Computed values

Calculations on a 5-layer stack of MoS2 in AbA BcB CaC AbA CaC stacking (sites lettered from the bottom, anions in capitals) with HSE06 on r2SCAN+rVV10 geometries (remark: not checked against measurements) yield a conduction band edge at K with respect to the vacuum level above the slab of -4.317 eV, a layer 1 contribution to the CBM (layers counted from the bottom) of 100 %, a layer 2 contribution to the CBM (layers counted from the bottom) of 0.00 %, a layer 3 contribution to the CBM (layers counted from the bottom) of 0.00 %, a layer 4 contribution to the CBM (layers counted from the bottom) of 0.00 % and a layer 5 contribution to the CBM (layers counted from the bottom) of 0.00 %. Calculations on a 5-layer stack of WSe2 in AbA BcB CaC BcB CbC stacking (sites lettered from the bottom, anions in capitals) with HSE06 on r2SCAN+rVV10 geometries (remark: not checked against measurements) yield an energy of the conduction band bottom at 0.53 of the Γ-to-K line with the top-side vacuum level set to zero of -3.589 eV, a layer 1 contribution to the CBM (layers counted from the bottom) of 11 %, a layer 2 contribution to the CBM (layers counted from the bottom) of 22 %, a layer 3 contribution to the CBM (layers counted from the bottom) of 24 %, a layer 4 contribution to the CBM (layers counted from the bottom) of 29 % and a layer 5 contribution to the CBM (layers counted from the bottom) of 14 %. Calculations on a 5-layer stack of BN in Ab Bc Ca Bc Ca stacking (sites lettered from the bottom, anions in capitals) with HSE06 on r2SCAN+rVV10 geometries (remark: not checked against measurements) yield a M-point conduction-band minimum (CBM) measured from the upper-surface vacuum level of -0.881 eV, a layer 1 contribution to the CBM (layers counted from the bottom) of 8 %, a layer 2 contribution to the CBM (layers counted from the bottom) of 22 %, a layer 3 contribution to the CBM (layers counted from the bottom) of 48 %, a layer 4 contribution to the CBM (layers counted from the bottom) of 17 % and a layer 5 contribution to the CBM (layers counted from the bottom) of 5 %.